Calculated properties

According to r2SCAN with HSE06 band edges, a $\mathrm{Va_{Al}}$ center in AlGeP (P3m1, no. 156) (1a (0, 0, 0), allowed μ$_{i}$ giving the lowest defect ΔH$_{f}$) (remark: further charges may be stable) has a formation energy with Fermi level at valence band top (charge +1) of 1.19 eV, a formation energy with Fermi level at valence band top (charge 0) of 1.61 eV, a formation energy with Fermi level at valence band top (charge -1) of 2.34 eV, a formation energy with Fermi level at valence band top (charge -2) of 3.61 eV and a formation energy with Fermi level at valence band top (charge -3) of 4.56 eV.
According to r2SCAN with HSE06 band edges, a $\mathrm{Ge_{Zn}}$ center in orthorhombic copper zinc germanium sulfide (defect formation energy minimized over growth conditions) (remark: further charges may be stable) has a formation energy with Fermi level at valence band top (charge +2) of 0.16 eV, a formation energy with Fermi level at valence band top (charge +1) of 0.49 eV and a formation energy with Fermi level at valence band top (charge 0) of 1.01 eV.